Simulation summary

When intermetallic Fe2Pd7 (Fmmm) is calculated with HSE06, the calculated energy gap is 0.00 eV.
We ran HSE06 on the (001) surface of In2Se (Cmcm) (12.0 Å film) and found that its density of states N(E) averaged over approximately E_F ± 0.2 eV is 0.175 states/eV per atom.
We ran r2SCAN on the (110) face of rubidium lithium zinc oxide RbLiZnO2 (C2/m) (film thickness 12.7 Å) and found that its electron affinity χ is 1.33 eV.
When intermetallic W3Fe4Ga (Pmmm) is calculated with PBEsol (remark: doubtful), the E_f is 0.04 eV per atom.
When the terbium bismuth oxide Tb2BiO2 (I4/mmm) is calculated with r2SCAN, the total magnetic moment per atom is 2.38 Bohr magnetons per atom.
When intermetallic Mn3Co4Pt (P4mm) is calculated with PBEsol (remark: doubtful), the density of states N(E) averaged over approximately E_F ± 0.4 eV is 1.349 states/eV per atom, the spin polarization around the Fermi energy is -12.93 % and the largest on-site spin moment is 1.821 μB.
We ran MACE-MPA-0 (machine-learned potential) on neutral oxygen in an interstitial position in intermetallic Pt3Pd3Zn (P63/m) (28-atom supercell, referenced to the pure elements) and found that its formation energy is 0.79 eV.
We ran PET-OMat-S (machine-learned potential) on the (010) face of actinium lanthanum sulfide AcLaS4 (Cm) (film thickness 10.3 Å) and found that its specific surface energy is 0.49 J m-2.
When neutral silicon on the iron site in manganese iron silicide Mn3Fe8Si5 (Pm-3m) (32-atom supercell, referenced to the pure elements) is calculated with PBEsol, the formation energy is 1.79 eV.
When the (10-11) surface of CoAs2O6 (P-31m) (6.1 Å film) is calculated with r2SCAN (remark: not the ground state), the IP is 6.77 eV.
When a sheet of VCl3 (P-31m) (1 layer) is calculated with HSE06+D3, the nearest-neighbor distance averaged over all atoms is 2.382 Å, the geometric thickness (center to center of the outermost atoms) is 2.685 Å and the a is 6.066 Å.
We ran HSE06 on intermetallic Pt7Ni (Fm-3m) (remark: doubtful: the cells may be in different spin or electronic states, so their differences needn't come from the stated change) and found that its density of states N(E) averaged over approximately E_F ± 0.4 eV is 0.791 states/eV per atom, its spin polarization around the Fermi energy is -53.51 % and its largest on-site spin moment is 1.323 μB.
We ran HSE12s on the (001) face of barium iridium oxide BaIrO5 (P-1) (film thickness 13.2 Å) (remark: doubtful) and found that its calculated energy gap is 0.41 eV.
We ran HSEsol on the (010) face of magnesium zinc telluride Mg2ZnTe3 (Cc) (film thickness 6.7 Å) and found that its calculated energy gap is 2.78 eV.
When AuSnSb (F-43m) is calculated with r2SCAN+SOC, the density of states N(E) averaged over approximately E_F ± 0.4 eV is 0.363 states/eV per atom.
We ran r2SCAN on the (010) face of In2PdPt2Zr3Mg (Amm2) (film thickness 6.5 Å) and found that its work function is 4.01 eV.